{"compound": "low-density a-InGaZnO4 model with ρ = 4.75 g·cm⁻³", "system": "Zn atom (neighbours O at 2.01, 2.04, 2.10 and 2.10 Å; H at 1.84 and 2.00 Å; nearest metal In at 2.97 Å; 1.84 Å from the defect) at an O vacancy holding two H (charge 0; as two H on metals; the missing O was bonded to 2 In, 1 Ga and 1 Zn; nearest metals Zn at 2.0 Å, Ga at 2.4 Å, In at 2.5 Å, In at 2.5 Å and Ga at 3.3 Å)", "method": "HSE06 on r2SCAN geometries", "remark": "such values missed their lab check; a learned potential made the glass; the sign means little, as η is near 1", "C_Q(⁶⁷Zn) [MHz]": 8.8, "EFG asymmetry parameter η": 0.95}